Computed values

We ran PBEsol+DMFT on CCr2La2Si2 (I4/mmm) (under 4 GPa pressure) and found that its maximum PM-phase persistent d-shell moment is 0.441 μB, its maximum instantaneous local moment of a d shell is 1.949 μB and its quasiparticle mass enhancement factor m*/m_b is 1.267. We ran PBEsol+DMFT on Fe2GePY (I4mm) (uniaxial strain ∥ [110]: +2.4%) and found that its maximum PM-phase persistent d-shell moment is 0.220 μB, its maximum instantaneous local moment of a d shell is 1.704 μB and its quasiparticle mass enhancement factor m*/m_b is 1.307. When BiCrSb (C2/m) (at the lattice parameters of MoSbBi) is calculated with PBEsol+DMFT, the maximum PM-phase persistent d-shell moment is 0.992 μB, the maximum instantaneous local moment of a d shell is 2.323 μB and the quasiparticle mass enhancement factor m*/m_b is 1.710. We ran PBEsol+DMFT on BiCo2MgO6 (R3) (under 12 GPa pressure) and found that its maximum PM-phase persistent d-shell moment is 0.142 μB, its maximum instantaneous local moment of a d shell is 1.231 μB and its quasiparticle mass enhancement factor m*/m_b is 1.224. We ran PBEsol+DMFT on Ag2Sb2MnS6 (C2/m) and found that its maximum PM-phase persistent d-shell moment is 4.455 μB and its maximum instantaneous local moment of a d shell is 4.505 μB. We ran PBEsol+DMFT on CoNi7 (Fm-3m) (-0.5% isotropic strain within the (001) plane) and found that its maximum PM-phase persistent d-shell moment is 1.351 μB, its maximum instantaneous local moment of a d shell is 1.781 μB and its quasiparticle mass enhancement factor m*/m_b is 2.472. We ran PBEsol+DMFT on As2Hf6Ni (P-62m) (at the lattice parameters of Ti6NiAs2) and found that its maximum PM-phase persistent d-shell moment is 0.030 μB, its maximum instantaneous local moment of a d shell is 1.071 μB and its quasiparticle mass enhancement factor m*/m_b is 1.014. When ClCrS (Pmmn) (+0.5% isotropic strain within the (001) plane) is calculated with PBEsol+DMFT, the maximum PM-phase persistent d-shell moment is 3.123 μB and the maximum instantaneous local moment of a d shell is 3.321 μB. We ran PBEsol+DMFT on Ca3Al3Sn2VO14 (P321) and found that its maximum PM-phase persistent d-shell moment is 0.000 μB and its maximum instantaneous local moment of a d shell is 1.429 μB. We ran PBEsol+DMFT on CaS3V (Pnma) and found that its maximum PM-phase persistent d-shell moment is 0.873 μB, its maximum instantaneous local moment of a d shell is 1.900 μB and its quasiparticle mass enhancement factor m*/m_b is 1.811. When ZrRhAs (P4/nmm) is calculated with PBEsol+DMFT, the maximum PM-phase persistent d-shell moment is 0.044 μB, the maximum instantaneous local moment of a d shell is 1.237 μB and the quasiparticle mass enhancement factor m*/m_b is 1.033. When CMn2 (P-3m1) is calculated with PBEsol+DMFT, the maximum PM-phase persistent d-shell moment is 1.934 μB and the maximum instantaneous local moment of a d shell is 2.636 μB. When Co2Hf2InIr2Pb (P-4m2) is calculated with PBEsol+DMFT, the maximum PM-phase persistent d-shell moment is 1.127 μB and the maximum instantaneous local moment of a d shell is 1.632 μB. We ran PBEsol+DMFT on FeHf4Ir3 (I4/mmm) and found that its maximum PM-phase persistent d-shell moment is 1.208 μB, its maximum instantaneous local moment of a d shell is 1.965 μB and its quasiparticle mass enhancement factor m*/m_b is 2.061. We ran PBEsol+DMFT on Ag7Co3 (C2/m) and found that its maximum PM-phase persistent d-shell moment is 1.512 μB, its maximum instantaneous local moment of a d shell is 1.824 μB and its quasiparticle mass enhancement factor m*/m_b is 6.181. When Ti2Zr2O (P4/mmm) (on the lattice of Hf2Zr2O) is calculated with PBEsol+DMFT, the maximum PM-phase persistent d-shell moment is 0.322 μB, the maximum instantaneous local moment of a d shell is 1.689 μB and the quasiparticle mass enhancement factor m*/m_b is 1.232. We ran PBEsol+DMFT on Ag2Al2CoCuTi2 (P-4m2) and found that its maximum PM-phase persistent d-shell moment is 0.473 μB, its maximum instantaneous local moment of a d shell is 1.655 μB and its quasiparticle mass enhancement factor m*/m_b is 1.447. We ran PBEsol+DMFT on Fe8V (I4/mmm) (-1.5% isotropic strain within the (001) plane) and found that its maximum PM-phase persistent d-shell moment is 1.571 μB and its maximum instantaneous local moment of a d shell is 2.240 μB. We ran PBEsol+DMFT on Cr3Hf2N7Ti2 (R3m) (under 3 GPa pressure) and found that its maximum PM-phase persistent d-shell moment is 1.901 μB and its maximum instantaneous local moment of a d shell is 2.434 μB. We ran PBEsol+DMFT on Ta2W9Mo (P-3m1) (+0.8% biaxial strain in the (11-20) plane) and found that its maximum PM-phase persistent d-shell moment is 0.062 μB, its maximum instantaneous local moment of a d shell is 1.712 μB and its quasiparticle mass enhancement factor m*/m_b is 1.006. When Cl6CsMnY (P-31m) is calculated with PBEsol+DMFT, the maximum PM-phase persistent d-shell moment is 4.880 μB and the maximum instantaneous local moment of a d shell is 4.892 μB. When Ti2TaC (P63/mmc) (at 5 GPa) is calculated with PBEsol+DMFT, the maximum PM-phase persistent d-shell moment is 0.083 μB, the maximum instantaneous local moment of a d shell is 1.547 μB and the quasiparticle mass enhancement factor m*/m_b is 1.071. We ran PBEsol+DMFT on NiPt2AgAl4 (Pmmm) and found that its maximum PM-phase persistent d-shell moment is 0.030 μB, its maximum instantaneous local moment of a d shell is 0.920 μB and its quasiparticle mass enhancement factor m*/m_b is 1.046. When Y2FeO4 (I4/mmm) (at 2 GPa) is calculated with PBEsol+DMFT, the maximum PM-phase persistent d-shell moment is 3.450 μB and the maximum instantaneous local moment of a d shell is 3.528 μB.